Simulation summary

copper chromium diselenide (CuCrSe2) (R3m, No. 160); HSE12; magnetic moment 0.75 μB per atom
CdZnSeTe (I212121); DFT-LDA (remark: doubtful: it includes the strain energy of another functional's geometry); formation energy -0.45 eV per atom
In3Al2SbTe6 (C2/m); DFT (PBEsol); formation energy -0.24 eV per atom
InFeB2O6 (R-3), +1% uniaxial strain along [11-20]; HSE06 hybrid DFT (remark: not the ground state); lowest optical phonon at the zone centre (negative if imaginary) 180.2 cm⁻¹